DFT results

rhombohedral V₂Mo₃ (10-11) surface (R-3m), 3.6 Å thick layer
functional: PBEsol
N(E) within ~0.2 eV of EF: 1.583 states/eV per atom

tetragonal Ba₂UCuO₆ (1 0 0) surface (I4/m), 11.4 Å thick layer
functional: PBEsol
conduction band minimum below the vacuum level: 4.12 eV

PdAu₄In, film, in (100) orientation,, thickness ≈ 9 Å, indices referred to the ordered cell, Ag substituted for the outermost Au
functional: PBEsol
remark: doubtful
N(E) within ~0.2 eV of EF: 0.476 states/eV per atom

Pt5Cu (C2/m), (110) surface, 5.3 Å film
functional: r²SCAN
theoretical band gap: 0.00 eV

monoclinic VMoS₂TeSe (Pm)
functional: rev-vdW-DF2
magnetic moment per atom: 0.12 Bohr magnetons per atom

rhombohedral MgCdZn₄S₆ (R3), substitutional Ga impurity at the Cd site (Ga(Cd)), on 1 of 4 sublattice sites
functional: LDA
remark: doubtful: the moment doesn't fit the electron count, so bands are partly filled on this k-mesh
total spin magnetic moment of the cell: 0.706 Bohr magnetons
largest local magnetic moment (spin contribution): 0.188 Bohr magnetons

tetragonal CaRh₂Ge₂ (P4/nmm), neutral vacancy on the Rh sublattice (V(Rh)) (4-fold site), 30-site supercell, all Δμ = 0 relative to the elemental phases
functional: AM05
remark: doubtful: it includes the strain energy of another functional's geometry
defect formation energy: 1.83 eV

rhombohedral Mg₂IrAl₃ (R-3m), substitutional Au impurity at the Ir site (Au(Ir)), on 1 of 8 sublattice sites
functional: MS-B86bl
remark: doubtful: it includes the strain energy of another functional's geometry
substitution energy E_sub: 0.90 eV

6R-TaSe₂, substitutional Re impurity at the Ta site (Re(Ta)) (site 2 of 2), on 1 of 8 sublattice sites
functional: PET-OMat-S (machine-learned potential)
remark: doubtful: it includes the strain energy of another functional's geometry
substitution energy E_sub: 1.10 eV

tetragonal InGaBi₂ (1 1 0) surface (I-42d), 4.6 Å thick layer
functional: PBEsol
conduction band minimum below the vacuum level: 3.75 eV

orthorhombic Ru₆GeSi₅ (Pmmm), substitutional Co impurity at the Ru site (Co(Ru)) (14-fold site), on 1 of 12 sublattice sites
functional: r²SCAN
unit-cell parameter a: 2.921 Å
lattice constant b: 5.848 Å
lattice constant c: 8.756 Å
average distance from the dopant site to its 14 nearest neighbors: 2.685 Å
lattice volume change on a per-atom basis: -0.836 %

rhombohedral AuSn₂Sb (10-10) surface (R-3m), 7.3 Å thick layer
functional: r²SCAN
work function Φ: 4.34 eV

tetragonal BeCdO₂ (1 1 0) surface (I-42d), 4.9 Å thick layer
functional: PBEsol
surface energy γ: 1.02 J/m²

monoclinic Bi₂Sb₄SeTe₈ (C2/m), two-dimensional crystal, 1 layer thick
functional: SG4
theoretical smallest direct gap: 0.943 eV

orthorhombic W₂S₃Se (Imm2)
functional: rev-vdW-DF2
theoretical largest spacing between adjacent energy levels near the Fermi level: 0.955 eV
theoretical ε(lowest unoccupied) − ε(highest occupied): 0.955 eV

tetragonal NbIr₈ (1 1 0) surface (I4/mmm), 5.8 Å thick layer
functional: TASK
work function Φ: 4.74 eV